Task: estimate the PET-MAD, by classical dynamics result for BaYMg17 [R3m, #160] (element: Mg, temperature: 600, vacancies: 2).
Answer: log₁₀ of the magnesium self-diffusion coefficient (or its upper limit) from molecular dynamics with a universal machine-learning potential at 600 K with 2% of Mg sites vacant -6.92 cm²/s and activation energy for Mg diffusion with 2% Mg vacancies from MD with a universal potential 0.38 eV